Simulation summary

Compound & Space group & Case & Theory & Remark & Result & experimental value \\
\hline
GaMn₂Re & Fm3̄m & - & DFT-r2SCAN & doubtful: the cells may be in different spin or electronic states, so their differences needn't come from the stated change & DOS near EF (about ±0.2 eV) 0.518 states/eV per atom; mean Fermi speed 2.709 10⁵ m/s & - \\
TaCa₂KO₅ & Immm & - & r2SCAN+D3(BJ)-ATM & - & frequency of the lowest Γ-point optical mode (negative values denote imaginary frequencies) 104.3 cm^-1; average high-frequency dielectric constant 3.690; static refractive index n(0) averaged over directions 1.921 & - \\
Sc₃As₂Se & Immm & - & r2SCAN+SOC & - & cell volume per atom 20 Å³ per atom & - \\
chalcopyrite InCuS₂ & I4̄2d & under 1.5 GPa pressure & PBEsol0 & - & calculated lowest direct bandgap 1.829 eV & InCuS2 (chalcopyrite, I-42d) at ambient pressure: band gap 1.54 eV \\
Hf2PSe2 & R-3m & - & optB88-vdW & - & frequency of the lowest Γ-point optical mode (negative values denote imaginary frequencies) 77.01 cm^-1 & - \\
Au₂BaP₄ & Fddd & - & DFT-r2SCAN & without LO-TO splitting & highest-frequency Γ mode without LO–TO splitting 454 cm^-1 & - \\
Ir₃Ru₃Ti₃CdMg₂ & Imm2 & - & MACE-MPA-0 (machine-learned potential) & - & transverse acoustic velocity vT in polycrystalline form 2.583 km/s; Debye temperature (elastic) 348.4 K & - \\
Be₂SrPAs & I4mm & - & DFT-r2SCAN & - & cell volume per atom 18 Å³ per atom & - \\
NaK₃S₄O₁₀ & Pm & - & DFT-r2SCAN & - & cell volume per atom 16 Å³ per atom & - \\
InPdZr & Cmcm & - & DFT-HSE06 & - & calculated band gap Eg 0.0 eV & - \\
InZr₃ & Pm3̄n & - & TPSS & - & ΔEf -0.3 eV atom⁻¹ & - \\
In₂Sc₂Se₅S & Cm & at the lattice parameters of Y₂In₂Se₅S & r2SCAN0 & - & calculated band gap Eg 2.0 eV & - \\
CaAlIn5 & P4/mmm & - & PET-MAD-S 1.6 (machine-learned potential) & - & shear modulus (VRH average) 4.78 GPa; Hill-averaged Young's modulus 13.78 GPa; C11 47.76 GPa; C12 33.51 GPa; C13 35.39 GPa; C33 51.28 GPa & - \\
VOCl & C2/m & - & TM & - & total magnetic moment per atom 0.7 Bohr magnetons per atom & - \\
CsKRb2Li4Te4 & I4mm & +1.5% biaxial strain in the (001) plane & DFT-r2SCAN & - & cell volume per atom 33 Å³ per atom & - \\
RbCdSbF6 & P312 & - & DFT-PBEsol & without LO-TO splitting & highest-frequency Γ mode without LO–TO splitting 408 cm^-1 & - \\
AlIrCoTa & Pmmm & at the lattice parameters of TaRuIrAl & HSEsol & - & total magnetic moment per atom 0.4 Bohr magnetons per atom & - \\
La3N2S & P-3m1 & - & DFT-r2SCAN & - & cell volume per atom 21 Å³ per atom & - \\
AlTi₂C & R3m & - & OFR2 & - & DOS near EF (about ±0.2 eV) 0.355 states/eV per atom; mean Fermi speed 4.109 10⁵ m/s & - \\
SrTiPt & P4/nmm & - & DFT-HSE06 & without LO-TO splitting & highest-frequency Γ mode without LO–TO splitting 277 cm^-1 & - \\
Al₃RuWTi & Amm2 & - & DFT-r2SCAN & - & DOS near EF (about ±0.2 eV) 0.443 states/eV per atom; Drude plasma energy ħω_p averaged over directions 2.551 eV; orientation-averaged ρλ product 24.19 10⁻¹⁶ Ω m² & - \\
ZnPb₂MgSe₄ & P4̄2m & - & DFT-PBEsol & - & frequency of the lowest Γ-point optical mode (negative values denote imaginary frequencies) 31.24 cm^-1 & - \\
SnZn₄Te₅ & R3̄m & - & DFT-r2SCAN & - & density 6.758 g/cm3; average nearest-neighbor distance ⟨dNN⟩ 2.880 Å; lattice constant a 4.128 Å; lattice parameter c 50.87 Å; ⟨d⟩ from the Zn site to its 6 NNs 2.891 Å & - \\
HfOsIrAl & F-43m & - & DFT-PBEsol & - & calculated band gap Eg 0.3 eV & - \\